Pd5SnSe2 [I4/mmm] | rev-vdW-DF2 | density of states within about 0.2 eV of the Fermi level: 0.410 states/eV per atom